Computed values

[rVV10] Sn₃S₃Se₂Te (P3m1): ΔE_f = -0.14 eV atom⁻¹
[WC] NaVCl3 (P63/mmc) (remark: not the ground state): largest atomic spin magnetic moment = 2.396 μB